LDA predicts that a sheet of VSe2 [P-6m2] (3 layers) has a magnetic moment of 0.2 μB per atom.
r2SCAN gives the (11-20) surface of Pd₃Ni₄ [R3m, no. 160] (5.2 Å thin film) a magnetic moment of 0.6 μB per atom.
r2SCAN predicts that MnCo₄Al₅ [P4/mmm, no. 123] (remark: doubtful) has a magnetic moment of 0.2 μB per atom.
r2SCAN predicts that a (10-10) film of Ti6Bi2P (about 12 Å thick (on the ordered crystal's own axes), with Sc for the outermost Ti) has a magnetic moment of 0.2 μB per atom.
r2SCAN predicts that the (010) surface of LiAg₃Ru₂O₆ [C2/m, no. 12] (13.3 Å thin film) has a magnetic moment of 0.3 μB per atom.
vdW-DF predicts that the (001) surface of HfVO₄ [P2₁/c, no. 14] (14.6 Å thin film) has a magnetic moment of 0.2 μB per atom.
r2SCAN predicts that the (0001) surface of Fe₃Ir [R-3m, no. 166] (5.1 Å thin film) has a magnetic moment of 2.4 μB per atom.
LDA gives Mn3Cr5Fe3Si5 [R3m] (remark: doubtful) a magnetic moment of 0.1 μB per atom.
r2SCAN predicts that the (100) surface of CoPt₂Cu [I4/mmm, no. 139] (7.6 Å thin film) has a magnetic moment of 0.7 μB per atom.
PBEsol gives Hf₄MnFe₃ [P4/mmm, no. 123] a magnetic moment of 0.0 μB per atom.
r2SCAN+rVV10 gives the (101) surface of TaCo8 [I4/mmm] (9.6 Å film) a magnetic moment of 1.4 μB per atom.
HSE06 gives the (110) surface of Cs2RbFeF6 [Fm-3m] (9.7 Å film) a magnetic moment of 0.5 μB per atom.
PBEsol predicts that NpS₂ [P4/nmm, no. 129] has a magnetic moment of 1.2 μB per atom.
LDA predicts that NbCoNiAl [F-43m, no. 216] has a magnetic moment of 0.0 μB per atom.
HSE06 gives the (100) surface of Co₂Pd₆Ni [Fmmm, no. 69] (7.6 Å thin film) (remark: doubtful: the cells may be in different spin or electronic states, so their differences needn't come from the stated change) a magnetic moment of 0.8 μB per atom.
r2SCAN gives the (101) surface of Fe₃B₂ [P4/mbm, no. 127] (5.0 Å thin film) a magnetic moment of 1.5 μB per atom.
PBEsol predicts that a thin film exposing the (100) face of iron digermanide (FeGe₂) (slab thickness of about 9 Å) has a magnetic moment of 0.3 μB per atom.
PBEsol predicts that the (10-10) surface of D019 Fe3Ge [P63/mmc] (13.1 Å film) has a magnetic moment of 1.5 μB per atom.
HSE06 gives Ba3Ta2CrO9 [P-3m1] a magnetic moment of 0.1 μB per atom.
r2SCAN predicts that a thin film exposing the (001) face of MnNi₂ (~11 Å thick ({100} of the parent cubic lattice), outermost Mn replaced by Pd) has a magnetic moment of 1.2 μB per atom.
HSE06 predicts that the (001) surface of ErAgTe₂ [P-42₁m, no. 113] (9.4 Å thin film) has a magnetic moment of 0.8 μB per atom.
LDA gives the (100) surface of Co₃Si [Pmmn, no. 59] (7.9 Å thin film) a magnetic moment of 0.9 μB per atom.
HSE06 gives the (101) surface of Sc₃CoCu₂ [P4/mmm, no. 123] (9.0 Å thin film) a magnetic moment of 0.1 μB per atom.
BEEF-vdW predicts that the (001) surface of HfFeGe [I4/mmm, no. 139] (6.6 Å thin film) has a magnetic moment of 0.6 μB per atom.
WC gives the (11-20) surface of PtFeO2 [R-3m] (4.2 Å film) a magnetic moment of 0.8 μB per atom.
r2SCAN gives a thin film exposing the (001) face of VCuAl (thickness of about 8 Å, with substitution of the outermost Cu by Mn) a magnetic moment of 1.4 μB per atom.
r2SCAN+rVV10 gives a sheet of CoBr2 [P-3m1] (4 layers) a magnetic moment of 1.0 μB per atom.
r2SCAN gives the (100) surface of YbFe₂Ge₂ [I4/mmm, no. 139] (7.7 Å thin film) (remark: 4f moments left out) a magnetic moment of 0.8 μB per atom.
r2SCAN predicts that the (100) surface of Fe₈Co [I4/mmm, no. 139] (8.4 Å thin film) has a magnetic moment of 2.8 μB per atom.
HSE06 predicts that CoAgRu [P2/m, no. 10] has a magnetic moment of 1.3 μB per atom.
r2SCAN gives MnCoFe₃Ni₃ [I4mm, no. 107] a magnetic moment of 2.0 μB per atom.
r2SCAN+rVV10 predicts that the (110) surface of Co₂ZnGe [P4/mmm, no. 123] (4.0 Å thin film) has a magnetic moment of 0.8 μB per atom.